Simulation summary

A Ga atom (bonded to 4 O at 1.84 to 1.91 Å) in amorphous In-Ga-Zn oxide (In:Ga:Zn = 1:3:2) (defect-free, quenched sample 8) was studied in r2SCAN with semicore states (remark: such values missed their lab check; a learned potential made the glass), where its ⁷¹Ga quadrupolar coupling constant C_Q equals 19.7 MHz.
A Ga atom (bonded to 4 O at 1.82 to 1.86 Å) (the 2nd highest in coupling of 3 such) in a-InGaZnO₄ obtained at a quenching rate of 3 K ps⁻¹ (sample 6, generated by quenching, no defect introduced) was studied in LAK on r2SCAN geometries (remark: such values missed their lab check; a learned potential made the glass; the sign means little, as η is near 1), where its ⁷¹Ga quadrupolar coupling constant C_Q equals -8.2 MHz.
Within LAK on r2SCAN geometries, a Ga atom (bonded to 4 O; to 5 O without the defect; 2.10 Å from the defect) at an O vacancy holding one H (charge +1; as H on metal; the missing O was bonded to 1 Ga and 3 Zn; nearest metals Zn at 2.0 Å, Zn at 2.0 Å, Ga at 2.1 Å, Zn at 2.1 Å and Ga at 3.2 Å) in a-Ga-Zn-O (cation ratio Ga:Zn = 1:1) (remark: such values missed their lab check; a learned potential made the glass) is found to have a ⁷¹Ga quadrupolar coupling constant C_Q of -20.7 MHz.
A Ga atom (bonded to 5 O; 3.60 Å from the defect) at interstitial H (charge -1; as a hydroxyl; nearest metals Ga at 2.4 Å, In at 2.7 Å, Ga at 2.8 Å, Ga at 3.1 Å and Ga at 3.2 Å) in amorphous In-Ga oxide (In:Ga = 1:2) was studied in LAK on r2SCAN geometries (remark: such values missed their lab check; a learned potential made the glass; metals trap two of the electrons, and in HSE06 such forms are almost never as stable as charge +1; includes a lasting rearrangement of the glass), where its ⁷¹Ga quadrupolar coupling constant C_Q equals 6.5 MHz.